Calculated properties

EtSH adsorbed on GaN(10-10), with one F on each top Ga and one H on each top N, coverage 1.01 per nm², intact by r2SCAN+rVV10 => shortest hydrogen bond (N-H···S, from the surface's H to the acceptor) 2.53 Å
MFM capacitor at V = 0 (film: Pca21 ZrO₂ (001), both electrodes: W (110)), 8 cation planes thick, bcc W strained to fit the film, abrupt single-domain model, polarization counted from cubic fluorite, with 1/2 H added for each outermost cation at its top interface, polarized toward the top interface, at the interface that the polarization points toward by r2SCAN+rVV10 (remark: not checked against measurements) => areal density of contacts from the film's H to the electrode's W 5.0 per nm², shortest length of contacts from the film's H to the electrode's W 1.77 Å, mean length of contacts from the film's H to the electrode's W 1.84 Å, areal density of contacts from the film's O to the electrode's W 8.8 per nm², shortest length of contacts from the film's O to the electrode's W 2.03 Å, mean length of contacts from the film's O to the electrode's W 2.11 Å
calcium fluoride in Fm3̄m, F vacancy (V_F), spin magnetic moments of 0 and 1 μB in charge states +1 and 0, respectively by DD-r2SCAN (remark: such barriers missed their lab check, and real ones can be far lower) => Marcus capture barrier (electron capture at charge +1) 0.08 eV
cubic rocksalt (B1) AlN with gallium and lanthanum substituting 12.5% and 12.5% of the cations, respectively, no applied stress, one SQS realization with cell contents Al₃₆Ga₆La₆N₄₈ by PBEsol (remark: the same calculation in r2SCAN+rVV10 missed its lab check) => energy relative to the wurtzite phase 405.5 meV per formula unit
amorphous HfO₂ with 2 F substituted for each O at 10.0 per nm², from the bare surface, recoil ejection of HfF from the surface, Hf at z_top − 3.97 Å (z_top = highest atom), HfF kicked as one unit along the outward normal with its shared ligands, bonded to the surface via 5 Hf-O, 2 Hf-F and 1 F-Hf, A = 1.19 nm², T = 0 K, 21.07 eV recoil, single trajectory, fragment = kicked atoms + ligands that went with them − any that came off by r2SCAN molecular dynamics (remark: may be off, as the trajectory didn't conserve energy well; a learned potential made the glass) => force pulling the departing fragment back (at 13.11 fs) 7.53 eV/Å, force pulling the departing fragment back (at 23.89 fs) 7.19 eV/Å, force pulling the departing fragment back (at 38.15 fs) 5.10 eV/Å, force pulling the departing fragment back (at 53.73 fs) 3.91 eV/Å, force pulling the departing fragment back (at 71.16 fs) 2.59 eV/Å, force pulling the departing fragment back (at 87.93 fs) 2.01 eV/Å
gaseous VO(OH)2, name: dihydroxooxovanadium by binary-encounter-Bethe (BEB) theory on G0W0 levels//ωB97X-D3(BJ) (remark: not checked against measurements) => electron-impact ionization rate coefficient (Maxwellian electrons, kT = 2 eV) 1.3e-16 m³/s, electron-impact ionization rate coefficient (Maxwellian electrons, kT = 3 eV) 1.3e-15 m³/s, electron-impact ionization rate coefficient (Maxwellian electrons, kT = 5 eV) 9.5e-15 m³/s, electron-impact ionization rate coefficient (Maxwellian electrons, kT = 10 eV) 5.4e-14 m³/s
amorphous indium gallium zinc oxide with an atomic ratio of In:Ga:Zn = 2:1:3, Zn atom (bonded to 4 O; 2.24 Å from the defect) at an O vacancy (charge +2; the missing O was bonded to 1 Ga and 3 Zn; nearest metals Zn at 2.2 Å, Ga at 2.2 Å, Zn at 2.2 Å, Zn at 2.6 Å and Ga at 3.2 Å) by HSE06 on r2SCAN geometries (remark: such values missed their lab check; a learned potential made the glass; includes a lasting rearrangement of the glass) => quadrupole coupling C_Q of ⁶⁷Zn 48.0 MHz
an O vacancy near the interface of orthorhombic Hf0.5Zr0.5O2(100) on amorphous SiO2, 0.3 Å into the orthorhombic Hf0.5Zr0.5O2 from interface 2 by HISS (remark: one site in one model; shallow levels aren't counted; the defect moves or rebonds away from this site; a charge that is stable in HSE06 wasn't tried in r2SCAN) => stable charge with the Fermi level at the VBM of orthorhombic Hf0.5Zr0.5O2 2 e, stable charge with the Fermi level at the CBM of orthorhombic Hf0.5Zr0.5O2 -2 e
subsurface S_i in Mo(111), S coverage of 1.9 atoms/nm², most favorable site 2.15 to 4.3 Å beneath the surface by rev-vdW-DF2 (remark: metastable, as a structure with a displaced host atom lies over 1 eV lower) => vibrational frequency of S in the fixed host (lowest of three modes) 340 cm⁻¹, vibrational frequency of S in the fixed host (middle of three modes) 355 cm⁻¹, vibrational frequency of S in the fixed host (highest of three modes) 564 cm⁻¹
bare (110) surface of rutile TiO₂, O atom (in ClMoO2; bonded to Mo, and to Ti of the surface) of reacted MoO2Cl2 (split into ClMoO2 (on O and Ti) and Cl (on Ti)), adsorbate coverage of 0.87 per nm² by PBEsol ΔSCF on r2SCAN+rVV10 geometries (remark: its lab check passed, but had no case like this; other products may be lower) => core-level O 1s binding energy (from the vacuum level of the adsorbate-free surface, calibrated to one measured line) 536.95 eV, core-level O 1s binding-energy shift (relative to the substrate's own line) 0.84 eV
zinc-blende gallium arsenide, Pt interstitial (Ptᵢ), zero net charge by HSE06 (partly with r2SCAN force constants) + T-matrix and Boltzmann transport (remark: the same calculation in r2SCAN missed its lab check; rough, as an atom is too loosely held to be harmonic) => lattice thermal conductivity at 300 K (1e17 defects/cm³) 45.9 W/(m K), lattice thermal conductivity at 300 K (1e18 defects/cm³) 44.1 W/(m K), lattice thermal conductivity at 300 K (1e19 defects/cm³) 36.4 W/(m K), lattice thermal conductivity at 300 K (1e20 defects/cm³) 18.0 W/(m K), lattice thermal conductivity at 300 K (1e21 defects/cm³) 5.40 W/(m K)
Nb(CH3)3Cl2 adsorbed on Si-terminated NbSi2(10-12) precovered with 5.2 I per nm², 1.53 nm² cell by r2SCAN+rVV10//rev-vdW-DF2 (remark: the same calculation in rev-vdW-DF2 missed its lab check on clean surfaces) => adsorption energy (negative if bound) -0.69 eV